[HSE06] InScSe2 in P6_3/mmc, +2% biaxial strain in the (0001) plane, other dimensions held: calculated band gap = 0.64 eV
[HSE06] CaCsBN2 in I-4m2: calculated band gap = 1.56 eV